1. CuLaMgP2 [P3m1, No. 156], biaxially strained by -0.8% in the (11-20) plane: LDA calculated electronic band gap 0.44 eV
2. BIn2Ir2 [Immm, No. 71], at a pressure of 4.5 GPa: r²SCAN electronic density of states near the Fermi level (within about 0.2 eV) 0.298 states/eV per atom
3. AgZnSn [F-43m]: r²SCAN ΔH_f 0.11 eV atom⁻¹
4. LiH [R3m], -3% biaxial strain in the (0001) plane: rev-vdW-DF2 strain energy E_s 5.313 meV per atom, mean in-plane stress σ_∥ (positive = tensile) -3.664 GPa
5. Ba3Zr2PbO9 [P-3m1]: MACE-MPA-0 (machine-learned potential) average volume per atom 15.7 Å3/atom
6. LiNa2RbSe2 [P4mm, No. 99]: r²SCAN electron effective mass m* 0.29 m0
7. F7KY2 [Cmmm, No. 65]: SevenNet-0 (machine-learned potential) ΔH_f -3.85 eV atom⁻¹
8. BaHfSb2 [R-3m, No. 166]: r²SCAN average volume per atom 32.3 Å3/atom
9. O4SiTi [I4_1/amd, No. 141]: HSEsol average volume per atom 9.4 Å3/atom
10. L21 InNi2Zr: LDA average volume per atom 14.7 Å3/atom
11. MoSSe3Sn [P3m1, No. 156]: r2SCAN-L electronic density of states near the Fermi level (within about 0.2 eV) 0.345 states/eV per atom
12. Ba2O4PbSr [Cmmm, No. 65]: LDA (remark: doubtful) hole conductivity effective mass (directional harmonic mean) 0.893 m0
13. HfO4Pt [I4_1md, No. 109]: vdW-DF-C09 calculated minimum direct band gap 0.999 eV
14. ordered SiTe0.5S1.5 [C2, No. 5]: GGA-PBEsol longitudinal sound speed in the polycrystalline material 3.807 km s⁻¹, isotropic aggregate V_S 2.276 km s⁻¹, θ_D from the mean sound velocity 257.3 K
15. MgNbSb [P4/nmm, No. 129]: LDA electronic density of states near the Fermi level (within about 0.2 eV) 0.872 states/eV per atom
16. MoTe4V [P-6m2, No. 187]: r2SCAN0 calculated electronic band gap 1.16 eV